Calculated properties

PBEsol ΔSCF on r2SCAN+rVV10 geometries run on surface-fluorinated (-111)-oriented monoclinic HfO2 (fluorine areal density 18.3 nm⁻²), surface Hf atom (bonded to 3 O and 4 F, and to N of the adsorbate; 2.1 Å below the adsorbate-free surface's top heavy atom) beside intact adsorbed NH3, 0.76 nm⁻² coverage (remark: its lab check passed, but had no case like this; the surface is metastable, as it has a lower form; a bond of the surface opens; less sure for a transition metal in a compound) finished: ΔBE(Hf 4f7/2) vs. the substrate peak = 0.98 eV